DFT results

With rev-vdW-DF2, we obtain for the PtF4/Pt(111) adsorption system a shortest bond from adsorbate Pt to surface Pt of 2.55 Å, a d(F_ads–Pt_surf), shortest of 2.24 Å and a longest Pt-F bond length in the adsorbate of 2.00 Å.